r²SCAN with half a core hole run on a-InZnO (In:Zn = 5:1), O atom (neighbours In at 2.12 Å (which has 5 O), In at 2.12 Å (6 O), In at 2.18 Å (6 O), Zn at 2.32 Å (5 O)), pristine, quenched model 7, 1 eV broadening, energies calibrated against the measured ZnO peak (remark: not checked against measurements; a learned potential made the glass) finished: O K-edge XAS peak cross-section (1st of 4 peaks) = 1.13 Mb, X-ray absorption cross-section σ at the 2nd of 4 O K-edge peaks = 0.76 Mb, O K-edge absorption cross section at the 3rd of 4 peaks = 0.71 Mb, O K-edge absorption cross section at the 4th of 4 peaks = 0.46 Mb
r²SCAN+rVV10 run on Tm-substituted polar orthorhombic HfO2 with Tm on 6.25% of cation sites and 1.56% of the O sites vacant to compensate it, σ = 0, Hf30Tm2O63 SQS (one configuration), homogeneous P reversal through Pbcm, O anions traversing the metal planes finished: mean anion shift relative to the cation sublattice = 0.701 Å, average dynamical charge per anion along the switching path = -2.03 e
ωB97M-V/SMD//B3LYP-D4 run on Si-N bond scission by aqueous H3PO4 in Si(OH)3-N(SiH3)2 (a model cluster for Si3N4), 3 additional explicit water molecules, 1 M etchant, associative mechanism (remark: this method missed its lab check) finished: free energy of the pre-reaction complex with respect to the isolated reactants at 25 °C = 15.6 kJ/mol
DFT (PBEsol) run on Nd-substituted polar orthorhombic ZrO2 with Nd on 6.25% of cation sites and 1.56% of the O sites vacant to compensate it, 0% biaxial strain relative to the polar phase's (001) plane, lowest-energy orientation for this phase, one Zr30Nd2O63 SQS cell (remark: not checked against measurements) finished: total energy relative to the ferroelectric orthorhombic (Pca2_1) film = 0.0 meV per formula unit
PBEsol on HSE06 geometries run on hexagonal La2O3 (P-3m1), Ge on La's site next to interstitial O, charge +2, spin 1/2, about C1 symmetry, nucleus: O with 1 Ge at 1.77 Å and 3 La at 2.64 to 2.65 Å, 2.71 Å from the atom with the most spin finished: ¹⁷O Fermi contact term = -3.12 MHz, anisotropic ¹⁷O hyperfine coupling constant b (A∥ = a + 2b) = -5.11 MHz, ¹⁷O quadrupole coupling constant = -5.66 MHz, site spin magnetisation (Voronoi-cell integration) = 0.031 electrons
harmonic transition-state theory on r²SCAN+rVV10//rev-vdW-DF2 run on bond-breaking step Mo(CH2CHCHCH2)3* → Mo(CH2CHCHCH2)2(CH2CHCHCH)* + H* on hydrogen-precovered molybdenum (110), 11.4 H nm⁻², lateral cell area: 1.75 nm² (remark: the same calculation in rev-vdW-DF2 missed its lab check on clean surfaces' barriers; the barrier may be far too high, as the path may not begin at the reactant's lowest pose; may be too fast, as any rise to the separated fragments isn't counted) finished: log10 of the forward rate constant in s⁻¹ at 200 °C = 1.8, log10 of the forward rate constant in s⁻¹ at 300 °C = 3.8, log10 of the forward rate constant in s⁻¹ at 400 °C = 5.2, log10 of the reactive sticking coefficient at 300 °C, neglecting site blocking by the layer = 0.0
HSE06 hybrid DFT run on ZrHfO4 (Pc, no. 7), lanthanum-titanium pair (La_Zr–Ti_Hf), ordered phase of the alloy, minimum-energy defect configuration at each q (remark: the pair may not be bound; the supercell may bias an open shell's anisotropy; not checked against measurements) finished: (-2/-3) charge transition level above the VBM at -1.5% hydrostatic volume change = 5.407 eV, (-2/-3) charge transition level above the VBM at +1.5% hydrostatic volume change = 5.247 eV, CTL (-2/-3) referenced to the valence band edge, -2% in-plane biaxial strain on (001) = 5.427 eV, CTL (-2/-3) referenced to the valence band edge, +2% in-plane biaxial strain on (001) = 5.239 eV, thermodynamic transition level ε(-2/-3) relative to the valence band maximum, uniaxial stress along [100] giving -1% strain = 5.309 eV, thermodynamic transition level ε(-2/-3) relative to the valence band maximum, uniaxial stress along [100] giving +1% strain = 5.334 eV
DFT (PBEsol) run on ZrN (Fm-3m, no. 225), (110)[1-10] shear superimposed on a constant hydrostatic tensile stress of 2 GPa, other stress components relaxed, stress and strain relative to the hydrostatic state (remark: past the first instability in r2SCAN) finished: shear component of the Cauchy stress at an imposed shear strain of 14% = 25.5 GPa, shear component of the Cauchy stress at an imposed shear strain of 17.5% = 26.5 GPa, shear component of the Cauchy stress at an imposed shear strain of 21% = 26.2 GPa, shear component of the Cauchy stress at an imposed shear strain of 24.5% = 24.9 GPa
r2SCAN meta-GGA run on heavily oxygen-doped AlN (P63mc, 2.78% of the nitrogen replaced, 1.3×10²¹ dopant atoms/cm³), periodically repeated neutral dopants, lattice constants fixed at the undoped r2SCAN values (remark: not checked against measurements) finished: change in the Fermi level's height above the CBM on including SOC (rigid bands of the undoped host filled with as many electrons) = 0.000 eV
DD-PBE0 on HSE06 geometries run on zinc-blende GaAs (F-43m), Zr on Ga's site, charge 0, spin 1/2, about D2 symmetry, nucleus: Ga with 4 As at 2.45 Å, 8.03 Å from the atom with the most spin, mean of 4 alike (remark: the isotropic part lacks core polarization) finished: ⁶⁹Ga isotropic hyperfine coupling = 6.05 MHz, dipolar hyperfine coupling T(⁶⁹Ga) (A∥ = A_iso + 2T) = 0.21 MHz
r²SCAN+rVV10 on r²SCAN geometries run on Rh interstitial in a-LaAlO3, q = +3, midgap Fermi level, mean over the most stable site in each supercell (remark: not checked against measurements; a learned potential made the glass) finished: solution energy referenced to bulk Rh = 3.36 eV, insertion energy relative to an isolated Rh atom = -2.43 eV
HSE06 ΔSCF on r²SCAN+rVV10 geometries run on hydroxylated monoclinic HfO2(-111) surface (2.3 terminal OH/nm², 2.3 bridging OH/nm²), C atom (bonded to O and Co, and to O of the surface) of intact adsorbed Co(CO)3(NO), surface concentration Γ = 0.76 nm⁻² (remark: not checked against measurements; a bond of the surface opens; less sure, as electrons probably drifted into a level that the hole pulls down) finished: ΔBE(C 1s) vs. C bonded to O and Co in Co(CO)3(NO)(g) = -1.53 eV
HSE06 on r²SCAN geometries run on amorphous InGaZnO_x (In/Ga/Zn molar ratio 2/1/2), O atom (bonded to 2 In and 1 Ga; 2.90 Å from the defect) at interstitial H (charge +1; as a hydroxyl; nearest metals In at 2.6 Å, In at 2.7 Å, Ga at 2.7 Å, In at 2.8 Å and In at 3.0 Å) (remark: such values missed their lab check; a learned potential made the glass) finished: electric quadrupole coupling constant C_Q of the O-17 nucleus = 4.89 MHz
harmonic transition-state theory on rev-vdW-DF2 run on Si2H6* → SiH3SiH2* + H* on Si-terminated PtSi(011) (b < a < c) with 15.8 Si nm⁻² preadsorbed, lateral cell area: 1.58 nm² (remark: this method missed its lab check on clean surfaces' barriers; the search may have missed a lower arrangement of the layer) finished: log10 of the forward rate constant in s⁻¹ at 200 °C = 4.8, log10 of the forward rate constant in s⁻¹ at 300 °C = 5.9, log10 of the forward rate constant in s⁻¹ at 400 °C = 6.7, log10 of the probability of reaction per surface impingement from the gas at 300 °C = -5.6
transition-state theory on RPBE with r²SCAN+rVV10's prefactor run on individual tantalum atom adsorbed on the (111) surface of iridium under an equibiaxial compressive strain of 3% (remark: not checked against measurements) finished: surface-diffusion hop rate per path, lowest-barrier direction, 25 °C = 22000 s⁻¹, surface-diffusion hop rate per path, lowest-barrier direction, 100 °C = 930000 s⁻¹, surface-diffusion hop rate per path, lowest-barrier direction, 250 °C = 6.5e+07 s⁻¹, surface-diffusion hop rate per path, lowest-barrier direction, 400 °C = 6.9e+08 s⁻¹
LAK on r²SCAN geometries run on a-GaZnO (Ga:Zn = 1:2), O atom (bonded to 1 Ga and 3 Zn at 1.89 to 2.09 Å) (the 2nd highest in coupling of 3 such), non-defective cell, melt-quench realization 5 (remark: such values missed their lab check; a learned potential made the glass) finished: electric quadrupole coupling constant C_Q of the O-17 nucleus = 2.19 MHz
r²SCAN+rVV10 run on orthorhombic (Pca2_1) Hf0.5Zr0.5O2(001) ferroelectric capacitor with O-terminated RuO2(100) electrodes at zero bias, 8 cation planes thick, ordered alloy, rutile RuO2 strained to fit the film, abrupt single-domain model, polarization counted from cubic fluorite, with 1/2 H added for each outermost cation at its top interface, polarized away from the top interface, at the interface that the polarization points toward (remark: not checked against measurements; the film reconstructed here) finished: number of contacts per unit area between film Zr and electrode O atoms = 6.3 per nm², minimum d(Zr–O) across the interface (film Zr, electrode O) = 2.03 Å, mean contact distance d(Zr_film–O_electrode) = 2.18 Å, number of contacts per unit area between film Hf and electrode Ru atoms = 7.6 per nm², minimum d(Hf–Ru) across the interface (film Hf, electrode Ru) = 2.67 Å, mean contact distance d(Hf_film–Ru_electrode) = 3.32 Å
HSE06 ΔSCF run on non-crystalline ZrO2 layer over a non-crystalline Al2O3 underlayer, Al atom (bonded to 4 O at 1.72 to 2.08 Å; 1.8 Å from the defect's centre; 1.6 Å into the amorphous Al2O3 from the interface) at an O vacancy (charge 0; 2.0 Å into the amorphous Al2O3 from the interface) in a stack (remark: atoms' shifts narrowly missed their lab check; one small model of the interface; the frozen core made Al's shifts 12% off in test molecules) finished: defect-induced shift in the Al 2p binding energy of the same atom = -0.74 eV
harmonic transition-state theory on RPBE//rev-vdW-DF2 run on *CH3Cl → *CH3 + *Cl over Cu(111) (remark: the reactant is unbound in this method, so this means little) finished: log10 of the forward rate constant in s⁻¹ at 200 °C = 5.4, log10 of the forward rate constant in s⁻¹ at 300 °C = 6.9, log10 of the forward rate constant in s⁻¹ at 400 °C = 7.9
r²SCAN with semicore states run on amorphous InGaZnO_x (In/Ga/Zn molar ratio 1/1/2), O atom (bonded to 1 In and 2 Ga at 1.85 to 2.24 Å), non-defective cell, melt-quench realization 7 (remark: such values missed their lab check; a learned potential made the glass) finished: electric quadrupole coupling constant C_Q of the O-17 nucleus = 4.36 MHz
r²SCAN ΔSCF run on amorphous HfO2 sandwiched between TaN(001) electrodes with 4.8 additional O atoms/nm², Ta atom (bonded to 1 H at 1.88 Å, 1 O at 2.06 Å and 5 N at 2.11 to 2.40 Å; bonded to the added H; 0.4 Å outside the electrode's outer plane) at H on O's site (1.9 Å into the amorphous HfO2 from the electrode's outer plane) in a stack (remark: atoms' shifts narrowly missed their lab check; one small model of the interface; the stack has a lower, rebuilt form; includes a wider rearrangement of the stack; atoms move off their sites) finished: Ta 4f core-level shift relative to the free TaF5 molecule (solid BE from EF, molecular BE from E_vac) = -11.22 eV, Ta 4f XPS chemical shift from the mean line of the electrode interior in the defect-free stack = 0.63 eV
optB88-vdW on rev-vdW-DF2 geometries run on pristine NiAl(110), ordered monolayer of the phosphonic acid C12H27O3P (R-PO(OH)2 → RPO3* + H2, R = dodecyl), molecular coverage 3.46 nm⁻², 2 per periodic cell (remark: not checked against measurements; noisy by about 0.05 eV) finished: work function of the bare surface = 4.90 eV
RPBE on r²SCAN geometries run on Nb (Im-3m), Sc on Nb's site at the top of the slip by 1/2[1-11] on (110) (remark: not checked against measurements) finished: segregation energy at the site closest to the fault plane (negative = bound) = -0.269 eV
HSE06 hybrid DFT run on rutile TiO2 (P42/mnm), vanadium (V, which isn't a vacancy) on Ti's site, charge 0, spin 1/2, about C2v symmetry (remark: its structure isn't quite that of the measured centre) finished: spin population summed over all O atoms = -0.02 electrons, spin population summed over all Ti atoms = 0.04 electrons, spin population summed over all V atoms = 0.98 electrons
HSE06 hybrid DFT run on AlGa3P4 (P-43m, no. 215), aluminum-site iron, alloy with ordered site occupancies (remark: this method missed its lab check) finished: q_max (stable charge states) = 0.00 e, minimum stable charge q_min = -1 e
harmonic transition-state theory on RPBE//rev-vdW-DF2 run on the reaction Ru(CH3C(CH)C(CH2)CH3)(CO)3* → Ru(CO)3* + CH3C(CH)C(CH2)CH3* on Al/Ru-terminated RuAl(110) (remark: the barrier may be far too high, as the path may not begin at the reactant's lowest pose) finished: log10 of the forward rate constant in s⁻¹ at 200 °C = 7.5, log10 of the forward rate constant in s⁻¹ at 300 °C = 8.7, log10 of the forward rate constant in s⁻¹ at 400 °C = 9.5, log10 kb (s⁻¹ per site, unit coverages) at 300 °C = 7.2
RPBE ΔSCF on r²SCAN+rVV10 geometries run on bare cubic TaN(100), distorted, surface Ta atom (bonded to H and 5 N; 0.7 Å below the adsorbate-free surface's top heavy atom) beside intact adsorbed SiHMe3, coverage 0.65 per nm² (remark: its lab check passed, but had no case like this; the thin slab distorts; the surface is metastable, as it has a lower form; the slab is probably too thin, so it may be 0.4 eV off; its calibration, in a metal, may not carry over; at best metastable, as a reacted form is lower) finished: Ta 4f7/2 core-level binding energy relative to EF (calibrated against one experimental peak) = 23.78 eV
harmonic transition-state theory on r²SCAN+rVV10//rev-vdW-DF2 run on HfNCl* dissociation to HfCl* and N* on HfN(100) with mixed Hf/N termination (remark: the same calculation in rev-vdW-DF2 missed its lab check on barriers) finished: log10 of the forward rate constant in s⁻¹ at 200 °C = -23.3, log10 of the forward rate constant in s⁻¹ at 300 °C = -17.0, log10 of the forward rate constant in s⁻¹ at 400 °C = -12.5, log10 kb (s⁻¹ per site, unit coverages) at 300 °C = 7.6
B3LYP-D4/C-PCM run on the second transition state in the aqueous cleavage of the Si-Si bond of Si(OH)3-SiF3 (a cluster model of silicon) by F⁻, 3 further explicit waters, etchant at 1 mol/L, associative path; at this point: Si-Si breaks finished: Si–Si distance to the leaving group = 2.913 Å, imaginary-mode frequency νi (magnitude) = 111 cm^-1
ωB97M-V/C-PCM//B3LYP-D4 run on wet-etch step in which HF in water breaks the Hf-O bond of the HfO2 cluster model Hf(OH)3-OHf(OH)3, 6 added explicit waters, c(etchant) = 1 mol/L, via initial addition of the new group to the metal (remark: this method missed its lab check; includes the metal's uptake of water; the metal may hold too few waters; forms with a further bridge, which can be much lower, were left out) finished: free energy of the pre-reaction complex with respect to the isolated reactants at 25 °C = -176.9 kJ/mol, activation free energy from the separated reactants to the first transition state (Hf–F bond formation) at 25 °C = -144.6 kJ/mol, Gibbs free energy change from the separated reactants to the bond-intact intermediate bearing a new non-water ligand on the metal center at 25 °C = -211.0 kJ/mol, relative free energy of TS2 at 25 °C (Hf-O cleavage, separated reactants taken as zero) = -168.9 kJ/mol, Gibbs energy ΔG of the post-reactive complex relative to the reactants at infinite separation (25 °C) = -199.6 kJ/mol
harmonic transition-state theory on RPBE//rev-vdW-DF2 run on surface reaction CH4(ads) → CH3(ads) + H(ads) on ScSi(010) with mixed Sc/Si termination (c < a < b) finished: log10 of the forward rate constant in s⁻¹ at 200 °C = 0.1, log10 of the forward rate constant in s⁻¹ at 300 °C = 2.2, log10 of the forward rate constant in s⁻¹ at 400 °C = 3.7, log10 kb (s⁻¹ per site, unit coverages) at 300 °C = 3.3, log10 of the probability of reaction per surface impingement from the gas at 300 °C = -11.9
DD-RSH-CAM run on CdMg3Te4 (P-43m, no. 215), magnesium-site carbon, alloy with ordered site occupancies (remark: spin-orbit coupling matters here, and is left out) finished: E(-/2-) - E_VBM = 2.77 eV, E_CBM - E(-/2-) = 0.59 eV, E(2-/3-) - E_VBM = 3.02 eV, E_CBM - E(2-/3-) = 0.34 eV